DFT results

Crystal; Space group; System; Theory; Formation energy [eV/atom]
Ni0.5Fe0.5CO3; R-3c; random alloy; r2SCAN+U; -1.56
pyrochlore V2Lu2O7; -; -; r2SCAN+U; -3.18
full-Heusler GaVFe2; -; -; r2SCAN; -0.16
Co2FeAl0.75Si0.25; Fm-3m; random alloy; r2SCAN; -0.41